Calculated properties

orthorhombic barium disilicate (BaSi$_2$O$_5$) (Pmn2$_1$, orthorhombic) by r2SCAN with spin-orbit coupling, ΔSCF scaled to measurement → position of the A absorption band of Pb²⁺ 5.25 eV
KBaScGe2O7 (Cc), ion: Pb2+ by r2SCAN with spin-orbit coupling, ΔSCF scaled to measurement → position of the A absorption band of Pb²⁺ 4.85 eV
monoclinic KBaScSi$_2$O$_7$ (P2$_1$/m, monoclinic) by r2SCAN with spin-orbit coupling, ΔSCF scaled to measurement → position of the A absorption band of Pb²⁺ 5.12 eV